Simulation summary

r²SCAN+rVV10 predicts that Ca₂Zn₂I (P6₃/mmc, No. 194) has a modulus of the zinc nuclear quadrupole coupling e²Qq/h of 10.7 MHz, a max. NQR freq. (Zn) of 3.22 MHz, an EFG tensor eigenvalue V_zz for I of 3.90 ×10²¹ V/m², an EFG asymmetry parameter η at the I site of 0.00, a modulus of the iodine nuclear quadrupole coupling e²Qq/h of 64.8 MHz and a max. NQR freq. (I) of 19.4 MHz.
r2SCAN gives Zr₂InSb₃ (P4̄m2, No. 115) an elastic stiffness C11 of 161 GPa, an elastic stiffness C12 of 67.7 GPa, an elastic stiffness C13 of 49.7 GPa, an elastic stiffness C33 of 170 GPa, an elastic stiffness C44 of 38.7 GPa and an elastic stiffness C66 of 93.1 GPa.
r2SCAN predicts that CsLa(SO₄)₂ (P3̄, No. 147) has an electron DOS mass m_de of 42 m0, an effective density of states in the conduction band at 300 K of 6.8e+21 cm^-3, a ΔE to next CB of 0.05 eV, an effective mass of holes of 5.7 m0, a m_dh* of 9.3 m0 and a N_v at 300 K of 7.1e+20 cm^-3.
r2SCAN gives RuOF (P21/c) an imaginary part of the interband dielectric function at 0.5 eV of 46, an imaginary part of the interband dielectric function at 0.75 eV of 21, an imaginary part of the interband dielectric function at 1 eV of 14, an imaginary part of the interband dielectric function at 1.25 eV of 13, an imaginary part of the interband dielectric function at 1.5 eV of 9.5 and an imaginary part of the interband dielectric function at 2 eV of 7.5.
r2SCAN predicts that Mg₂Pt₄Si₃ (Cmce, No. 64) has an elastic stiffness C11 of 253 GPa, an elastic stiffness C12 of 105 GPa, an elastic stiffness C13 of 136 GPa, an elastic stiffness C22 of 212 GPa, an elastic stiffness C23 of 162 GPa and an elastic stiffness C33 of 254 GPa.
r²SCAN+rVV10 predicts that Tb₂TeSe₂ (Immm, No. 71) has an E_f of -2.01 eV per atom.
r²SCAN+rVV10 shifted to the HSE06 gap gives C₈H₉NO₂ (P2₁/c, No. 14) a refractive index n_b at 589 nm of 1.65, a refractive index (589 nm, 17° from c) of 1.85 and a refractive index for 589 nm light polarised at an angle of 15° to the a-axis of 2.16.
r2SCAN gives Ba₂Cd(HPO₄)₂(H₂PO₄)₂ (P2₁/c, No. 14) a number of 3p electrons per phosphorus atom in filled states of 1.1, a P 3p-band center vs. VBM (occupied states) of -5.03 eV, a number of 2p electrons per oxygen atom in filled states of 5.1 and an O 2p-band center vs. VBM (occupied states) of -2.79 eV.
r2SCAN gives YRh₃As (I4mm, No. 107) a reflectance (λ = 450 nm) of 53 %, a reflectance (λ = 550 nm) of 57 %, a reflectance (λ = 633 nm) of 56 % and a reflectance (λ = 650 nm) of 57 %.
r2SCAN predicts that Y₂Ru₂Sn₂C (C2/m, No. 12) has an elastic stiffness C11 of 181 GPa, an elastic stiffness C12 of 68.3 GPa, an elastic stiffness C13 of 57.2 GPa, an elastic stiffness C22 of 167 GPa, an elastic stiffness C23 of 99.1 GPa and an elastic stiffness C33 of 146 GPa.
r2SCAN gives Sr₂Zn(OH)₆ (P2₁/c, No. 14) an energy separation ΔE to the next valence band of 0.05 eV.
r2SCAN predicts that TiCr₂Si₆ (C222, No. 21) has a plasma energy ħω_p of 2.46 eV, a root-mean-square Fermi velocity of 3.44 ×10⁵ m/s, a product of electrical resistivity ρ and carrier mean free path λ of 34.0 ×10⁻¹⁶ Ω m², a minimum plasma frequency of 2.25 eV, a largest principal plasma frequency of 2.75 eV and a best-axis ρλ of 30.9 ×10⁻¹⁶ Ω m².
r²SCAN+rVV10 predicts that ScTlPo2 (R-3m) has a L* value of 72, an a* of -1, a CIELAB b* of -2 and a metric chroma C*_ab of 3.
r²SCAN+rVV10 predicts that C13H9ClCu2N4 (P-1) has a number of 3d electrons per copper atom in filled states of 9.7, a Cu 3d-band center vs. VBM (occupied states) of -0.93 eV, a number of 2p electrons per carbon atom in filled states of 2.5, a C 2p-band center vs. VBM (occupied states) of -5.86 eV, a number of 2p electrons per nitrogen atom in filled states of 3.3 and a N 2p-band center vs. VBM (occupied states) of -5.62 eV.
r2SCAN predicts that the 119Sn nuclear gamma resonance (NGR) spectrum of RbSnPO₄ (P2₁/m, No. 11) has an isomer shift (IS) at the Sn site relative to CaSnO₃ or SnO₂ of 2.93 mm/s, a nuclear quadrupole splitting of Sn of 2.21 mm/s, an EFG tensor eigenvalue V_zz for Sn of -26.6 ×10²¹ V/m² and an EFG asymmetry parameter η at the Sn site of 0.03.
r²SCAN+U+rVV10 gives Na₆CoBr₈ (R3̄m, No. 166) an E_f of -1.56 eV per atom.
r2SCAN predicts that ZrNiPdAl (P3̄m1, No. 164) (remark: metallic, and in good metals electrons carry most of the heat) has a bulk-to-shear modulus ratio of 2.82, a longitudinal wave speed c_L of 5.59 km s⁻¹, a transverse elastic wave velocity v_t of 2.75 km s⁻¹, a Debye velocity of 3.08 km s⁻¹, a T_Debye of 366 K and a κ_min of 0.98 W m⁻¹ K⁻¹.
r2SCAN gives Ca₂YMg (P4mm, No. 99) a number of 4d electrons per yttrium atom in filled states of 2.4 and a band center ε_4d − E_F of occupied Y states of -0.82 eV.
r²SCAN+rVV10 predicts that La6CBi3 (P21/c) has a net magnetic moment μ of 0.00 Bohr magnetons per atom.
r²SCAN+U+rVV10 predicts that Cs₃Ni₂Cl₈ (C2, No. 5) has an average Bader volume per Cs atom of 37.0 Å3, an average Bader volume per Ni atom of 12.1 Å3 and an average Bader volume per Cl atom of 33.3 Å3.
r²SCAN+rVV10 predicts that LiAgSn₂Cl₆ (R3, No. 146) has a calculated lowest direct energy gap with spin–orbit effects of 3.58 eV.
r2SCAN gives SrMg₂CoH₈ (P3̄m1, No. 164) a DOS at the Fermi level of 0.13 per eV per atom.
r²SCAN+rVV10 gives AgZnInSe₃ (Cm, No. 8) an elastic stiffness C46 of -5.6 GPa.
r²SCAN + spin-orbit coupling predicts that Sc₂Hf₃Fe₂ (C2/m, No. 12) has a MAE per unit volume of 0.84 MJ/m³ and a magnetic anisotropy energy (MAE) of 0.36 meV per magnetic atom.
r2SCAN gives FrPbF₃ (R3c, No. 161) an E_f of -2.68 eV per atom.
r²SCAN+U+rVV10 predicts that TlMnICl₂ (P2₁/m, No. 11) has an effective mass of electrons of 1.00 m0.
r2SCAN predicts that W2Rh9Cu (P4/mmm) has a number of 5d electrons per tungsten atom in filled states of 4.7, a band center ε_5d − E_F of occupied W states of -3.66 eV, a number of 4d electrons per rhodium atom in filled states of 8.2, a band center ε_4d − E_F of occupied Rh states of -3.14 eV, a number of 3d electrons per copper atom in filled states of 9.7 and a band center ε_3d − E_F of occupied Cu states of -2.56 eV.
r2SCAN predicts that LiHoF₄ (I4₁/a, No. 88) has an effective mass of conduction electrons within the a–b plane of 0.58 m0 and an electron mass parallel to the c-axis of 0.64 m0.
r2SCAN predicts that K₂TaF₇ (Pnma, No. 62) has an E_coh with spin-orbit coupling of 5.00 eV per atom.
r2SCAN predicts that Ti₂MnRh₃ (Cmmm, No. 65) has a cell volume per atom of 14.5 Å³/atom.
r²SCAN+rVV10 gives BaGa₂Sb₂ (R3̄m, No. 166) a DOS at the Fermi level of 0.006 per eV per atom.
r2SCAN gives Ba₂AlH₇ (C2/c, No. 15) an electron DOS mass m_de of 2.6 m0, an effective density of states in the conduction band at 300 K of 1.1e+20 cm^-3, a ΔE to next CB of 0.17 eV, an effective mass of holes of 1.8 m0, a m_dh* of 3.0 m0 and a N_v at 300 K of 1.3e+20 cm^-3.